First-principles data

SCAN0 run on CdZn2HgSe3Te (Cc) finished: calculated Eg = 1.92 eV
MS-B86bl run on Hf6P2As (P-62m) finished: calculated Eg = 0.00 eV
DD-r²SCANH run on C28H32ZnO9 (C2) finished: calculated Eg = 5.32 eV
r²SCAN+SOC run on Ag4InBi (F-43m) finished: calculated Eg = 0.00 eV
HSE06+D3 run on CBrN (Pmmn), 1.5 GPa finished: calculated Eg = 6.28 eV
HSE run on MnPd4Cu3Ni (Fmm2) finished: calculated Eg = 0.00 eV
r²SCAN run on Ca2Cu3As (R-3m) finished: calculated Eg = 0.00 eV
mBEEF run on Y2C electride, +1.12% shear, axes [11-20] and [0001] finished: calculated Eg = 0.00 eV [experiment: unstrained Y2C (R-3m): band gap 0 eV (metallic, no gap)]